Compound & Theory & Remark & Energy change on segregation from the lowest-energy site in bulk Mo (negative if energetically favourable) [eV] \\
\hline
H diffusion along the Σ5 (310)[001] symmetric tilt grain boundary in bcc Mo & GGA-PBEsol & the same calculation in r2SCAN missed its lab check & -0.85 \\